Simulation summary

* gaseous GaH(OMe), name: hydrido(methoxo)gallium: ωB97M-V//ωB97X-D3(BJ) gallium 4p content of the orbital containing the added electron in the relaxed negative ion 45 %, gallium 4s content of the orbital containing the added electron in the relaxed negative ion 28 %, hydrogen 1s content of the orbital containing the added electron in the relaxed negative ion 20 %, r_rms of the extra electron's orbital in the relaxed anion 2.0 Å
* gaseous GaMe2(SiH3), name: dimethyl(silyl)gallium: ωB97M-V//ωB97X-D3(BJ) gallium 4p content of the orbital containing the added electron in the relaxed negative ion 57 %, gallium 4s content of the orbital containing the added electron in the relaxed negative ion 13 %, hydrogen 1s content of the orbital containing the added electron in the relaxed negative ion 10 %, proportion of the additional electron's orbital in the relaxed negative ion not described by the free atoms' occupied shells 10 %, r_rms of the extra electron's orbital in the relaxed anion 2.3 Å
* gaseous Ga(vinyl)3, name: trivinylgallium: ωB97M-V//ωB97X-D3(BJ) gallium 4p content of the orbital containing the added electron in the relaxed negative ion 52 %, carbon 2p content of the orbital containing the added electron in the relaxed negative ion 29 %, gallium 4s content of the orbital containing the added electron in the relaxed negative ion 9 %, proportion of the additional electron's orbital in the relaxed negative ion not described by the free atoms' occupied shells 7 %, r_rms of the extra electron's orbital in the relaxed anion 2.4 Å
* gaseous Ga(SiH3)3, name: tris(silyl)gallium: ωB97M-V//ωB97X-D3(BJ) gallium 4p content of the orbital containing the added electron in the relaxed negative ion 62 %, hydrogen 1s content of the orbital containing the added electron in the relaxed negative ion 13 %, gallium 4s content of the orbital containing the added electron in the relaxed negative ion 8 %, silicon 3p content of the orbital containing the added electron in the relaxed negative ion 6 %, proportion of the additional electron's orbital in the relaxed negative ion not described by the free atoms' occupied shells 10 %, r_rms of the extra electron's orbital in the relaxed anion 2.2 Å
* gaseous GaMe(nPr), name: methyl(propyl)gallium: ωB97M-V//ωB97X-D3(BJ) gallium 4p content of the orbital containing the added electron in the relaxed negative ion 36 %, gallium 4s content of the orbital containing the added electron in the relaxed negative ion 28 %, carbon 2p content of the orbital containing the added electron in the relaxed negative ion 18 %, hydrogen 1s content of the orbital containing the added electron in the relaxed negative ion 6 %, carbon 2s content of the orbital containing the added electron in the relaxed negative ion 4 %, proportion of the additional electron's orbital in the relaxed negative ion not described by the free atoms' occupied shells 7 %
* gaseous GaH(OH)2, name: hydridodihydroxogallium: ωB97M-V//ωB97X-D3(BJ) gallium 4p content of the orbital containing the added electron in the relaxed negative ion 44 %, gallium 4s content of the orbital containing the added electron in the relaxed negative ion 22 %, oxygen 2p content of the orbital containing the added electron in the relaxed negative ion 15 %, hydrogen 1s content of the orbital containing the added electron in the relaxed negative ion 9 %, proportion of the additional electron's orbital in the relaxed negative ion not described by the free atoms' occupied shells 10 %, r_rms of the extra electron's orbital in the relaxed anion 2.1 Å
* gaseous GaEt3, name: triethylgallium (TEGa): ωB97M-V//ωB97X-D3(BJ) (remark: the ion is at best metastable) gallium 4p content of the orbital containing the added electron in the relaxed negative ion 55 %, gallium 4s content of the orbital containing the added electron in the relaxed negative ion 13 %, hydrogen 1s content of the orbital containing the added electron in the relaxed negative ion 8 %, carbon 2p content of the orbital containing the added electron in the relaxed negative ion 8 %, proportion of the additional electron's orbital in the relaxed negative ion not described by the free atoms' occupied shells 11 %, r_rms of the extra electron's orbital in the relaxed anion 2.3 Å
* gaseous GaMeBr2, name: dibromo(methyl)gallium: ωB97M-V//ωB97X-D3(BJ) gallium 4p content of the orbital containing the added electron in the relaxed negative ion 30 %, gallium 4s content of the orbital containing the added electron in the relaxed negative ion 28 %, bromine 4p content of the orbital containing the added electron in the relaxed negative ion 20 %, carbon 2p content of the orbital containing the added electron in the relaxed negative ion 9 %, proportion of the additional electron's orbital in the relaxed negative ion not described by the free atoms' occupied shells 8 %, r_rms of the extra electron's orbital in the relaxed anion 2.2 Å
* gaseous Ga(tBu)2, name: bis(tert-butyl)gallium: ωB97M-V//ωB97X-D3(BJ) gallium 4p content of the orbital containing the added electron in the relaxed negative ion 44 %, gallium 4s content of the orbital containing the added electron in the relaxed negative ion 22 %, carbon 2p content of the orbital containing the added electron in the relaxed negative ion 20 %, hydrogen 1s content of the orbital containing the added electron in the relaxed negative ion 6 %, proportion of the additional electron's orbital in the relaxed negative ion not described by the free atoms' occupied shells 4 %, r_rms of the extra electron's orbital in the relaxed anion 2.3 Å
* gaseous GaH(NH2)2, name: diamidohydridogallium: ωB97M-V//ωB97X-D3(BJ) (remark: the ion is at best metastable) gallium 4p content of the orbital containing the added electron in the relaxed negative ion 46 %, nitrogen 2p content of the orbital containing the added electron in the relaxed negative ion 17 %, gallium 4s content of the orbital containing the added electron in the relaxed negative ion 17 %, hydrogen 1s content of the orbital containing the added electron in the relaxed negative ion 6 %, proportion of the additional electron's orbital in the relaxed negative ion not described by the free atoms' occupied shells 14 %, r_rms of the extra electron's orbital in the relaxed anion 2.4 Å
* gaseous GaMe2(tBu), name: (tert-butyl)dimethylgallium: ωB97M-V//ωB97X-D3(BJ) (remark: the ion is at best metastable) gallium 4p content of the orbital containing the added electron in the relaxed negative ion 58 %, gallium 4s content of the orbital containing the added electron in the relaxed negative ion 14 %, carbon 2p content of the orbital containing the added electron in the relaxed negative ion 8 %, hydrogen 1s content of the orbital containing the added electron in the relaxed negative ion 8 %, proportion of the additional electron's orbital in the relaxed negative ion not described by the free atoms' occupied shells 9 %, r_rms of the extra electron's orbital in the relaxed anion 2.3 Å
* gaseous Ga(SH), name: (sulfanyl)gallium: ωB97M-V//ωB97X-D3(BJ) gallium 4p content of the orbital containing the added electron in the relaxed negative ion 96 %, r_rms of the extra electron's orbital in the relaxed anion 2.6 Å
* gaseous GaMe2(SH), name: dimethyl(sulfanyl)gallium: ωB97M-V//ωB97X-D3(BJ) gallium 4p content of the orbital containing the added electron in the relaxed negative ion 43 %, gallium 4s content of the orbital containing the added electron in the relaxed negative ion 20 %, sulfur 3p content of the orbital containing the added electron in the relaxed negative ion 9 %, carbon 2p content of the orbital containing the added electron in the relaxed negative ion 8 %, hydrogen 1s content of the orbital containing the added electron in the relaxed negative ion 6 %, proportion of the additional electron's orbital in the relaxed negative ion not described by the free atoms' occupied shells 12 %
* gaseous Ga(SiH3), name: (silyl)gallium: ωB97M-V//ωB97X-D3(BJ) gallium 4p content of the orbital containing the added electron in the relaxed negative ion 90 %, hydrogen 1s content of the orbital containing the added electron in the relaxed negative ion 5 %, r_rms of the extra electron's orbital in the relaxed anion 2.4 Å
* gaseous Ga(CF3)3, name: tris(trifluoromethyl)gallium: ωB97M-V//ωB97X-D3(BJ) gallium 4p content of the orbital containing the added electron in the relaxed negative ion 51 %, gallium 4s content of the orbital containing the added electron in the relaxed negative ion 22 %, fluorine 2p content of the orbital containing the added electron in the relaxed negative ion 7 %, carbon 2p content of the orbital containing the added electron in the relaxed negative ion 7 %, carbon 2s content of the orbital containing the added electron in the relaxed negative ion 4 %, proportion of the additional electron's orbital in the relaxed negative ion not described by the free atoms' occupied shells 8 %
* gaseous Ga(tBu)3, name: tris(tert-butyl)gallium: ωB97M-V//ωB97X-D3(BJ) gallium 4p content of the orbital containing the added electron in the relaxed negative ion 66 %, gallium 4s content of the orbital containing the added electron in the relaxed negative ion 12 %, carbon 2p content of the orbital containing the added electron in the relaxed negative ion 10 %, hydrogen 1s content of the orbital containing the added electron in the relaxed negative ion 5 %, r_rms of the extra electron's orbital in the relaxed anion 2.2 Å
* gaseous GaCl(NMe3), name: chloro(trimethylamine)gallium: ωB97M-V//ωB97X-D3(BJ) (remark: more diffuse functions might bind the anion more; the ion is at best metastable) gallium 4p content of the orbital containing the added electron in the relaxed negative ion 92 %, proportion of the additional electron's orbital in the relaxed negative ion not described by the free atoms' occupied shells 4 %, r_rms of the extra electron's orbital in the relaxed anion 2.8 Å
* gaseous GaMe2(OiPr), name: isopropoxodimethylgallium: ωB97M-V//ωB97X-D3(BJ) gallium 4p content of the orbital containing the added electron in the relaxed negative ion 45 %, gallium 4s content of the orbital containing the added electron in the relaxed negative ion 19 %, carbon 2p content of the orbital containing the added electron in the relaxed negative ion 9 %, hydrogen 1s content of the orbital containing the added electron in the relaxed negative ion 7 %, oxygen 2p content of the orbital containing the added electron in the relaxed negative ion 5 %, carbon 2s content of the orbital containing the added electron in the relaxed negative ion 4 %